First-principles data

GFN1-xTB (tight binding) predicts that ZrS3 (space group P21/m) (remark: doubtful: it relaxed to a cell whose proportions differ from the given one's by over 8%) has an average volume per atom of 18.9 Å³/atom.

PBEsol gives ordered K0.5Li0.5CuSe (space group C2/m) a highest Gamma-point phonon wavenumber of the calculated cell of 349.2 cm^-1.

MS0 gives K2OsO2BrCl3 (space group Fmm2) an average volume per atom of 25.1 Å³/atom.

PET-MAD-S 1.6+D3(BJ) (machine-learned potential) predicts that Cd2ZnO3 (space group Cc) (under 10 GPa pressure) has a lowest q = 0 optical phonon frequency ν_opt (minus sign if imaginary) of 77.89 cm^-1.

MS0 predicts that TaNbPd2 (space group P4/mmm) has a heat of formation of -0.39 eV per atom.

PET-OMAD-S+D3(BJ) (machine-learned potential) predicts that ordered WS0.75Se1.25 (space group P3m1) (+1.2% (0001) biaxial strain) has an average volume per atom of 18.3 Å³/atom.

LDA gives Cd3S2Se (space group Immm) (at 1.5 GPa) an average volume per atom of 19.7 Å³/atom.

BEEF-vdW gives Pt2Cu5Ni (space group I4/mmm) (+2% (100) biaxial strain) (remark: doubtful: the average over energy may be far from the value at the Fermi level itself, and can even change the other way) a density of states within about 0.2 eV of the Fermi energy of 0.714 states/eV per atom.

r2SCAN predicts that ordered Ba0.2Sr0.2Ca0.6O (space group Cm) (remark: doubtful) has a hole effective mass (harmonic mean over directions) of 0.949 m₀.

PBEsol predicts that niobium monosulfide (NbS) (space group P-6m2) has a bulk elastic modulus of 199 GPa.

PET-OMAD-S (machine-learned potential) predicts that hexagonal delafossite YCuO2 (remark: without LO-TO splitting) has a highest-frequency Γ mode without LO–TO splitting of 727 cm^-1.

HSE06 predicts that TaV2W2Mo (space group Amm2) has a density of states within about 0.2 eV of the Fermi energy of 0.650 states/eV per atom.

LDA predicts that InAl3P2Sb2 (space group Cm) (-1% biaxial strain in the (001) plane) has a strain energy of 1.809 meV per atom and an average in-plane stress (tensile positive) of -1.147 GPa.

r2SCAN predicts that B2CO (space group I-42d) (under 2.5 GPa pressure) has an average volume per atom of 6.4 Å³/atom.

PBEsol predicts that SbGa2Al2N5 (space group R3m) has an average volume per atom of 12.0 Å³/atom.

r2SCAN+rVV10 predicts that ScAl2CNO (space group R-3m) (+3% uniaxial strain along [11-20]) has a theoretical band gap of 0.42 eV.